DFT-r2SCAN run on Ca4AuAl [P2_1/m] finished: reflectivity for light of wavelength 450 nm = 59 %, reflectivity for light of wavelength 550 nm = 62 %, reflectivity for light of wavelength 633 nm = 65 %, reflectivity for light of wavelength 650 nm = 65 %
r2SCAN+U run on Ca2CoAlO5 [P1] finished: bulk modulus B0 = 139 GPa
DFT-r2SCAN run on Y2Cu3AuAl4 [P-4m2] finished: electronic DOS at the Fermi energy = 0.43 per eV per atom
DFT-r2SCAN run on Li2CaNpSe4 [P2/m] finished: conduction-band effective mass = 9.20 m_0
DFT-r2SCAN run on La6Mg5Sn [Cmmm] finished: Re εr at 633 nm wavelength = -5.9, dielectric loss factor ε″ at 633 nm wavelength = 20
DFT-r2SCAN run on Ti2Mn2CoIrGe2 [P-4m2] finished: mean Bader basin volume V_Bader of Ti = 8.9 Å³, mean Bader basin volume V_Bader of Mn = 11.9 Å³, mean Bader basin volume V_Bader of Co = 13.2 Å³, mean Bader basin volume V_Bader of Ir = 19.0 Å³, mean Bader basin volume V_Bader of Ge = 13.8 Å³
DFT-r2SCAN run on MgThSe3 [Cmcm] finished: mean Bader effective charge QB of Mg = 1.68 e, mean Bader effective charge QB of Th = 2.25 e, mean Bader effective charge QB of Se = -1.31 e
DFT-r2SCAN run on EuZn2P2 [P-3m1], 151Eu Mössbauer spectrum finished: Eu isomer shift relative to EuF3 = -10.0 mm/s, Eu quadrupole coupling constant = -1.19 mm/s, Vzz(Eu) = -0.95 ×10²¹ V/m², asymmetry parameter of the electric field gradient at Eu = 0.00